Simulation summary

Within r²SCAN, Mo2CoNi (I4/mmm) is found to have a cell length a of 3.744 Å, a cell length c of 7.399 Å, a density of 9.911 g cm⁻³, a mean nearest-neighbour distance of 2.632 Å and a shortest interatomic distance of 2.632 Å.

Within PET-OMAD-S (machine-learned potential), Ag substituting for Cu (site 3 of 4) in MgY3Cu8 (Cm) (1 in 24) is found to have a substitution energy E_sub of 0.1 eV.

A sheet of InGa5Te3Se3 (No. 8) (1L) was studied in rVV10, where its computed minimum direct band gap equals 1.359 eV.

Within GGA-PBEsol, intermetallic Cu3In (No. 139) is found to have an average volume per atom of 14 A^3/atom.